Calculated properties

r2SCAN predicts that the Rh 3d core level of Nb₃V₃Rh₂ (space group R32) (reference: rhodium, in space group 225) has a BE relative to EF of 307.70 eV, a BE shift of 0.50 eV, an initial-state component of the XPS chemical shift of 0.25 eV and a final-state contribution to the core-level shift of 0.25 eV.